DFT-LDA run on sodium aluminum selenide NaAlSe₂ [C2/m], neutral sodium antisite on the aluminum site (NaAl), 48 atoms/cell finished: theoretical maximum bandgap in the neighbourhood of the Fermi energy = 1.664 eV, theoretical ε(lowest unoccupied) − ε(highest occupied) = 1.664 eV
DD-r2SCANH run on barium strontium vanadium oxide Ba₂SrV₂O₈ [R3̄m] finished: theoretical bandgap energy = 6.6 eV